| Formula | Functional | Result |
|---|---|---|
| oxygen on a monolayer of Ni on Co on Ni(111) at +2% strain | HSE06 (k points: 6) | O adsorption energy at 1/4 ML -2.09 eV; change in work function at 1/4 ML 1.1 eV |
| O adsorbed on monolayer Ru on Au(111) | the mean of r²SCAN and BEEF-vdW | O adsorption energy at 1/4 ML -3.98 eV; O adsorption energy from 1/4 to 1/2 ML -3.24 eV; O adsorption energy from 1/2 to 1 ML -2.53 eV; change in work function at 1/4 ML -0.15 eV; upright O vibration at 1/4 ML 348 cm⁻¹; energy of swapping the top two layers under oxygen 1.1 eV/atom |